First-principles data

| formula | space group | system | method | remark | CBM depth below vacuum [eV] |
|---|---|---|---|---|---|
| monoclinic ZrPtS$_{2}$Se$_{2}$ | Pm, No. 6 | 2D sheet, 4-layer | PBE | doubtful | 4.88 |